Computed values

Compound  System  Method  Remark  Nuclear quadrupole coupling constant C_Q of ¹⁷O [MHz]
low-density amorphous InGaZnO4 (5.24 g/cm³)  O atom (bonded to 2 In and 2 Zn; 3.76 Å from the defect) at an O vacancy (charge +2; the missing O was bonded to 2 In and 1 Zn; nearest metals In at 2.0 Å, In at 2.1 Å, Zn at 2.3 Å, Ga at 3.1 Å and Zn at 3.2 Å)  LAK on r2SCAN geometries  such values missed their lab check; a learned potential made the glass; includes a lasting rearrangement of the glass  -2.22